DFT results

Crystal & Space group & System & Method & Remark & Result \\
\hline
dissociation of adsorbed SiH$_2$F$_2$ into adsorbed SiHF$_2$ and H on Ru(0001) & - & - & r²SCAN+rVV10//rev-vdW-DF2 & the same calculation in rev-vdW-DF2 missed its lab check; it probably has a faster way to split; no saddle was found on the path; a reactant or product has no intact minimum & barrier along the proposed path, relative to the gas-phase reactant -0.31 eV \\
boron phosphide & F$\bar{4}$3m & glide on (111) with slip vector 1/2[1$\bar{1}$0], glide-type plane, not shuffle & LDA on r²SCAN geometries & not checked against measurements & γ$_{us}$ (normal relaxation only) 7288 mJ/m² \\
gaseous InHI & - & name: hydridoiodoindium & CCSD(T)//ωB97X-D3(BJ) & not checked against measurements; probably a little low, as the bonds to iodine come out too short & vertical EA 1.77 eV; vertical detachment energy of the anion 2.61 eV \\
isolated platinum adatom on an unsupported 2H-MoTe$_2$ monolayer & - & - & rev-vdW-DF2 & - & q at E$_F$ = E$_{VBM}$ + E$_g$/2 0.00 e \\
rutile SnO2 & P42/mnm & vacancy of O next to a vacancy of Sn, charge -1, spin 1/2, about C1 symmetry, nucleus: Sn with 6 O at 2.02 to 2.08 Å, 2.07 Å from the atom with the most spin & PBEsol on HSE06 geometries & the isotropic part lacks core polarization & a$_{iso}$(¹¹⁹Sn) 244 MHz; anisotropic ¹¹⁹Sn hyperfine coupling constant b (A∥ = a + 2b) 4.12 MHz \\
F occupying the oxygen site in amorphous 3:2:1 In-Ga-Zn oxide & - & O site coordinated by one Ga (1.88 Å), one Zn (1.98 Å) and two In (2.36, 2.58 Å) in the pristine host & r²SCAN & a learned potential made the glass; not checked against measurements; one site in one model; includes a lasting rearrangement of the glass & transition level (-1/+1) below E$_c$ -0.77 eV \\
monoclinic hafnia & - & oxygen-site vacancy paired with indium replacing hafnium (V$_{O}$–In$_{Hf}$), charge 0, spin 1/2, on the O site with 3 Hf at a mean 2.08 Å, about C1 symmetry, nucleus: O with 2 Hf at 1.99 to 2.03 Å and 1 In at 2.21 Å, 2.21 Å from the atom with the most spin & r²SCAN on HSE06 geometries & this charge is never the stable one & ¹⁷O quadrupolar coupling constant C$_Q$ -1.91 MHz; net unpaired spin inside the atomic Voronoi polyhedron 0.083 electrons \\
clean silicon (001) 2×1 surface with SB steps of the rebonded type & - & reaction BH3(g) → BH2* + H* (dissociative adsorption) at the two atoms of the upper terrace's last dimer (bare Si and bare Si), 4.73 nm² supercell & r²SCAN+rVV10 & the steps were kept buckled, though a level form with spins is lower in some methods & d(B–Si) at the TS (bond formed) 1.97 Å; d(H–Si) at the TS (bond formed) 1.52 Å; d(B–H) at the TS (bond cleaved) 1.98 Å; lower bound on ν$_{imag}$ at the transition state 255 cm^-1 \\
bare Mo(110) & - & N atom (in C2H6N; bonded to 2 C, and to 2 Mo of the surface; one of 2 alike) of reacted Sn(NMe2)4 (split into C4H12N2Sn (on Mo) and 2 × C2H6N (on Mo)), coverage 0.89 per nm² & RPBE ΔSCF on r²SCAN+rVV10 geometries & its lab check passed, but had no case like this; other products may be lower & N 1s core-electron binding energy (CEBE) from E$_F$ on a scale anchored to one measured line 398.45 eV \\
cubic yttria & - & oxygen-site vacancy paired with nitrogen replacing oxygen (V$_{O}$–N$_{O}$), charge-state-specific ground-state geometry & HSE & its two charges lie on unlike sites or axes; not checked against measurements & acceptor level (-1/0) above E$_v$ 4.55 eV; pressure dependence of the (0/-1) level above E$_V$, d(E$_T$ − E$_V$)/dP 10 meV/GPa; d[E$_C$ − ε(0/-1)]/dP 19 meV/GPa \\
low-density a-InGaZnO$_4$ (4.75 g/cm³) with interstitial H & - & per-site values, averaged & HSE & a learned potential made the glass; not checked against measurements; in r2SCAN it would probably ionise first at some sites & minimum one-step diffusion barrier for H hopping between metal neighbors in the -1 charge state 0.70 eV \\
elementary step SiClF$_3$* + * → SiClF$_2$* + F* on tetragonal MoSi$_2$(112) with Si termination & - & - & RPBE//rev-vdW-DF2 & only an estimate, as no saddle converged & TS energy vs. gas-phase reactant 1.14 eV \\
α-cristobalite SiO2(101) with 4.9 NH2 per nm² & - & reaction BuSH → SBu* + H* (by S-H scission, opening one of the surface's Si-O bonds; BuSH = butanethiol), 1.63 nm² cell, gas at 10 Pa & transition-state theory on ωB97M-V//r²SCAN+rVV10 & r2SCAN+rVV10 missed its lab check on sticking probabilities; the product can fall back, so it assumes a further step that takes 1 s; the slab has a lower form; the surface is metastable, as it has a lower form; with estimated vibrations & log10(net TOF / s⁻¹) at 150 °C, without competing reactions -30.3; log10(net TOF / s⁻¹) at 250 °C, without competing reactions -27.5; log10(net TOF / s⁻¹) at 350 °C, without competing reactions -25.5; log10(net TOF / s⁻¹) at 450 °C, without competing reactions -24.1 \\
clean RuAl(110) surface & - & surface Ru atom (bonded to 6 Al and 4 Ru, and to Cl and Mo of the adsorbate; 0.1 Å above the adsorbate-free surface's top heavy atom) beside reacted MoCl5 (split into Cl4Mo (on Al and Ru) and Cl (on Al and Ru)), adsorbed at an areal density of 1.00/nm² & r²SCAN+rVV10 & other products may be lower & minimum Ru–Al bond length 2.53 Å; maximum Ru–Al bond length 2.69 Å; minimum bond distance r$_{min}$(Ru–Ru) 2.98 Å; longest Ru–Ru bond 3.09 Å; d(Ru–Cl_ads) 2.43 Å; d(Ru–Mo_ads) 3.15 Å \\
Cu$_2$As & P4/nmm & - & GGA-PBEsol & not checked against measurements & spin-summed Fermi surface area 30.3 Å⁻²; average Fermi velocity 8.41 ×10⁵ m/s; Fermi-level DOS per atom 0.323 states/(eV atom) \\
Ir(111), with a quarter layer of O in fcc hollows (2×2) & - & etch step HF(g) → F (on 1 Ir) + H (on 1 O) (HF splitting its H-F bond, starting over Ir and O), 1.02 nm² supercell & r²SCAN+rVV10 & - & ZPE correction to the activation energy from the adsorbed state -0.06 eV; ZPE correction to E$_{TS}$ (referenced to separated reactants) 0.00 eV; zero-point energy contribution to the adsorption energy prior to reaction 0.06 eV; ZPE(product) − ZPE(separated reactants) 0.11 eV \\
single gas-phase pair of neutral H and Ti atoms & - & lowest-energy state found, classical scattering from the repulsive branch, as a function of c.m. collision energy & scalar-relativistic PBE0 & not checked against measurements & momentum-transfer cross section at 100 eV 0.796 Å²; momentum-transfer cross section at 300 eV 0.354 Å²; momentum-transfer cross section at 1000 eV 0.110 Å²; momentum-transfer cross section at 3000 eV 0.0295 Å² \\
clean C54-TiSi$_2$(001) & - & reaction MoO2Cl2 → MoO2Cl* + Cl* at a full inhibitor layer of acetylacetone (enol) (bound by Hacac → C5H7O2* + H*; 2.6 per nm²), 1.57 nm² surface unit cell, gas-phase pressure of 10 Pa & transition-state theory on rev-vdW-DF2//r²SCAN+rVV10 & not checked against measurements; from a constrained structure, not a true saddle; other bonds change too; the adsorbed precursor is ionized, so this holds only at about one per cell; the inhibitors move aside, over an unknown barrier; the product can fall back, so it assumes a further step that takes 1 s; the slab has a lower form; the top may be a constrained point on the way into the layer; with estimated vibrations & log10(net TOF / s⁻¹) at 250 °C, without competing reactions 0.5; log10(net TOF / s⁻¹) at 400 °C, without competing reactions -2.8; log10(net TOF / s⁻¹) at 550 °C, without competing reactions -4.8 \\
amorphous indium zinc oxide with an atomic In:Zn ratio of 1:1 & - & O atom (bonded to 4 In; 3.43 Å from the defect) at an O vacancy holding one H (charge +1; as H on metal; the missing O was bonded to 3 In and 1 Zn; nearest metals Zn at 1.9 Å, In at 2.2 Å, In at 2.6 Å, In at 2.7 Å and Zn at 2.7 Å) & HSE06 on r²SCAN geometries & such values missed their lab check; a learned potential made the glass; the sign means little, as η is near 1 & ¹⁷O QCC (C_Q) 1.76 MHz \\
amorphous Ta2O5 with 4.7 OH per nm² & - & reaction [C2H3O2]* + Ru(tmm)(CO)3 → [C2H3O2]Ru(tmm)(CO)2* + CO (Ru(tmm)(CO)3 = tricarbonyl(trimethylenemethane)ruthenium) at a full inhibitor layer of acetic acid (bound by AcOH + OH* → C2H3O2* + H2O; 3.9 per nm²), less one molecule per cell,, 1.27 nm² cell & rev-vdW-DF2//r²SCAN+rVV10 & not checked against measurements; from a constrained structure, not a true saddle; one patch of a glass that a learned potential made; the slab has a lower form & apparent barrier (transition state vs. separated reactants) 0.86 eV; reaction barrier from the adsorbed state 1.87 eV \\
alpha-aluminum oxide & R$\bar{3}$c & hydrogen interstitial paired with fluorine replacing oxygen (H$_{i}$–F$_{O}$), q = -1, S = 1/2, approximately C1 symmetry & HSE & this charge is never the stable one & spin population summed over all Al atoms 0.52 electrons; spin population summed over all F atoms 0.07 electrons; spin population summed over all H atoms 0.14 electrons; spin population summed over all O atoms 0.27 electrons \\
gaseous WHCl4⁻ & - & triplet, anion of: tetrachlorohydridotungsten & ωB97X-D3(BJ) & - & tungsten–hydrogen distance 1.663 Å; W(center)–Cl(ligand) distance 2.350 Å; smallest angle subtended at tungsten by two bonded chlorine atoms 89 deg; maximum Cl-W-Cl angle 170 deg; Cl–W–H angle 95 deg \\
CCC(a) → C2(a) + C(a), CoSi(100), Co/Si termination & - & - & harmonic transition-state theory on r²SCAN+rVV10//rev-vdW-DF2 & the same calculation in rev-vdW-DF2 missed its lab check on barriers; the slab's lower magnetic state isn't used & log10 k$_{fwd}$ (s⁻¹) at 200 °C 0.0; log10 k$_{fwd}$ (s⁻¹) at 300 °C 2.3; log10 k$_{fwd}$ (s⁻¹) at 400 °C 3.9 \\
Gd-substituted Al$_{0.75}$Sc$_{0.25}$N in the rocksalt structure (Gd cation-site fraction 12.5%) & - & relaxed lattice parameters and positions (zero stress), one Al$_{30}$Sc$_{12}$Gd$_6$N$_{48}$ SQS, no configurational averaging & r²SCAN+rVV10 & - & effective coordination number of N 5.1; average bond distance of N to its bonded neighbors 2.101 Å \\
Ge-Si bond breaking by HF$_2$⁻(aq) in SiGe modeled as a GeH$_2$(OH)-SiH$_3$ cluster & - & with 3 extra water molecules treated explicitly, 1 mol L⁻¹ etchant, direct pathway involving no adduct & ωB97M-V/C-PCM//B3LYP-D4 & this method missed its lab check; ωB97M-V's barriers for Ge and SiGe are far above those from measured etch rates & Gibbs energy of activation at 25 °C taken as the largest increase from the reactants or any preceding minimum 144.6 kJ/mol; common logarithm of the transition-state theory (TST) rate per bond per second in 1 molar etchant at 25 °C -12.5 \\
amorphous InGaZnO_x (In/Ga/Zn molar ratio 1/2/1) & - & O atom (bonded to 1 In and 2 Ga; 3.40 Å from the defect) at an O vacancy (charge 0; the missing O was bonded to 3 Ga; nearest metals Ga at 1.5 Å, Ga at 1.7 Å, Ga at 2.6 Å, Ga at 3.4 Å and Zn at 3.4 Å) & HSE06 on r²SCAN geometries & such values missed their lab check; a learned potential made the glass & ¹⁷O QCC (C_Q) 5.25 MHz \\
TiN(111) ending in a complete oxygen layer at the would-be nitrogen sites, with every third O atom bonded to H & - & reaction C5H13O3Si* + H* → C5H14O3Si at a full inhibitor layer of trimethoxy(propyl)silane (bound by Si(nPr)(OMe)3 + H* → SiC5H13O2* + CH4O; 1.8 per nm²), surface cell area 1.62 nm² & transition-state theory on r²SCAN+rVV10 & this method missed its lab check on layers' densities and losses; with estimated vibrations & log10(net TOF / s⁻¹) at 150 °C, without competing reactions -19.9; log10(net TOF / s⁻¹) at 250 °C, without competing reactions -12.2; log10(net TOF / s⁻¹) at 350 °C, without competing reactions -7.1; log10(net TOF / s⁻¹) at 450 °C, without competing reactions -3.4 \\
rutile TiO2 & - & (101) film at -3% biaxial strain, space group P21/c & LDA & not checked against measurements & elastic strain energy relative to the stress-free state 71.4 meV per formula unit; average in-plane stress σ$_{avg}$ (> 0 for tension) -13.1 GPa \\
amorphous InGaZnO_x (In/Ga/Zn molar ratio 1/3/2) & - & Ga atom (bonded to 4 O; 4.00 Å from the defect) at an O vacancy holding two H (charge 0; as two H on metals; the missing O was bonded to 2 Ga and 1 Zn; nearest metals Ga at 1.9 Å, Ga at 2.0 Å, Zn at 2.2 Å, Ga at 3.1 Å and Ga at 3.2 Å) & HSE06 on r²SCAN geometries & such values missed their lab check; a learned potential made the glass & ⁷¹Ga quadrupolar coupling constant C_Q -13.8 MHz \\
bare W(100) & - & one impact of a neutral 25 eV He atom, incident along the normal, on a line that passes 0.46 Å from W at the top and 1.80 Å from W 1.5 Å below the top, slab at 0 K, depths below the host's highest atom, negative above it & r²SCAN molecular dynamics & one trajectory, not a mean & projectile depth in the 13 fs snapshot -1.37 Å; projectile depth in the 16.9 fs snapshot -2.02 Å; projectile depth in the 20.8 fs snapshot -2.70 Å; projectile depth in the 22.7 fs snapshot -3.04 Å; projectile depth in the 26.6 fs snapshot -3.73 Å \\
V_O in a-In-Ga-O (In:Ga = 1:2) & - & 180-atom supercell, sample 7 & HSE06 + transition-state theory with r²SCAN prefactors & a learned potential made the glass; not checked against measurements & base-10 logarithm of the defect diffusivity in cm²/s at 100 °C, Fermi energy at the conduction band edge, with trapping at charge 0 -27.5; base-10 logarithm of the defect diffusivity in cm²/s at 200 °C, Fermi energy at the conduction band edge, with trapping at charge 0 -21.9; base-10 logarithm of the defect diffusivity in cm²/s at 300 °C, Fermi energy at the conduction band edge, with trapping at charge 0 -18.3; base-10 logarithm of the defect diffusivity in cm²/s at 400 °C, Fermi energy at the conduction band edge, with trapping at charge 0 -15.7 \\
β-Ga2O3 & C2/m & La on Ga's site, octahedral Ga site, neutral, averaged over directions & HSE06 (partly with r²SCAN force constants) + T-matrix and Boltzmann transport & the same calculation in r2SCAN missed its lab check & defect concentration at which κ$_{latt}$(300 K) is 10% below its defect-free value 2e+19 cm^-3; defect concentration at which κ$_{latt}$(300 K) is 50% below its defect-free value 3.6e+20 cm^-3 \\